First-principles data

Q: What does DFT-r2SCAN give for Mg₂Pb₃Se₃Te₂ (No. 44)?
A: The optical transition energy (median) is 3.059 eV.

Q: What does DFT-PBEsol give for DyAgTe2 (P-421m)?
A: The a is 6.950 angstrom, the density is 7.682 g/cm3, the average nearest-neighbour interatomic distance is 2.883 angstrom and the closest atom–atom distance is 2.854 angstrom.
Experimentally, DyAgTe2 (P-421m) has a density of 7.5 g/cm³ (tetragonal, AgGdTe2 type, X-ray).